1. TaRh3/InAs(110) interface: r2SCAN with HSE06 band edges (remark: this method failed its lab check) Φ_Bn -0.26 eV, Φ_Bp 0.51 eV
2. HfIr3(111) (Pm-3m)/MoS2(0001) (P63/mmc) interface: r2SCAN+rVV10 with HSE06 band edges (remark: this method failed a lab check: a barrier's change between two metals on one substrate) Φ_Bn 0.49 eV, Φ_Bp 0.96 eV